First-principles data

## TlCu2F4 in C2/c
DFT-r2SCAN results
volume: 14.9 Å³ per atom

## Ga4Sb2SeSn in I-42m
r²SCAN+rVV10 results
distance to the next valence band: 0.03 eV

## Ca3S2Se in Immm
DFT-r2SCAN results
bulk over shear modulus: 1.43
longitudinal sound speed: 6.08 km/s
transverse sound speed: 3.66 km/s
mean sound speed: 4.05 km/s
Debye temperature: 417 K
minimum lattice thermal conductivity: 0.89 W/(m K)

## BaSb3Zn3 in P63/m
r²SCAN+rVV10 results
energy of formation: -0.39 eV per atom

## Ga2Hf6Rh in P-62m
DFT-r2SCAN results
reflectance (450 nm): 49 %
reflectance (550 nm): 50 %
reflectance (633 nm): 50 %
reflectance (650 nm): 50 %

## C15 ErPt2
DFT-r2SCAN results
field gradient Vzz (Er): 0.00 ×10²¹ V/m²

## AgFO2 in C2221
DFT-r2SCAN results
electrons per atom (filled shells, Ag 4d): 9.7
band centre from the valence band top (filled shells, Ag 4d): -1.59 eV
electrons per atom (filled shells, O 2p): 3.9
band centre from the valence band top (filled shells, O 2p): -5.80 eV
electrons per atom (filled shells, F 2p): 5.7
band centre from the valence band top (filled shells, F 2p): -3.00 eV

## Cu3La7O16SrZn in P1
DFT-r2SCAN results
elastic constant (C24): -2.4 GPa
elastic constant (C25): -0.9 GPa
elastic constant (C26): -3.2 GPa
elastic constant (C34): -0.1 GPa
elastic constant (C35): -1.0 GPa
elastic constant (C36): -0.5 GPa

## LaYNi2 in Amm2
DFT-r2SCAN results
bulk modulus: 67 GPa

## Au6Cu5Mg in Immm
DFT-r2SCAN results
absorption of a small sphere in water (400 to 700 nm): 28 μm²/μm³
absorption of a small sphere in water (700 to 1350 nm): 1.2 μm²/μm³

## BaCaGe3 in Cmcm
DFT-r2SCAN results
states at the Fermi level per eV per atom of its element (Ba 5d): 0.31
states at the Fermi level per eV per atom of its element (Ca 3d): 0.30
states at the Fermi level per eV per atom of its element (Ge 4s): 0.042
states at the Fermi level per eV per atom of its element (Ge 4p): 0.35

## C12H30N2O14 in P-1
r²SCAN+rVV10 results
elastic constant (C44): 5.2 GPa
elastic constant (C55): 5.2 GPa
elastic constant (C66): 6.8 GPa
elastic constant (C14): -1.7 GPa
elastic constant (C15): -0.9 GPa
elastic constant (C16): 0.6 GPa